In experiments on CdSnP2 (I-42d), the band gap is 1.17 eV (chalcopyrite). At the r2SCAN+rVV10 level, chalcopyrite CdSnP2 shows a calculated band gap of 0.8 eV.
According to HSE06, triclinic Li4TeO5 (space group P-1, triclinic) has a calculated band gap of 4.9 eV.
According to r²SCAN, monoclinic Pb2B2O5 (space group C2/c, monoclinic) has a calculated band gap of 2.5 eV.
According to r2SCAN+rVV10, monoclinic Al2TeS4 (space group C2/m, monoclinic) has a calculated band gap of 1.7 eV.
At the r2SCAN+rVV10 level, trigonal Rb2CuRhCl6 (space group P-3m1, trigonal) shows a calculated band gap of 0.6 eV.
According to DD-r2SCANH with spin-orbit coupling, tetragonal Cs3LaI4Br2 (space group P42/m, tetragonal) has a calculated band gap of 5.5 eV.
According to an optimally tuned hybrid with spin-orbit coupling, tetragonal MgGa2S4 (space group I-4, tetragonal) has a calculated band gap of 4.6 eV.
At the HSE06 level, tetragonal Mg2RuH6 (space group I4/m, tetragonal) shows a calculated band gap of 4.5 eV.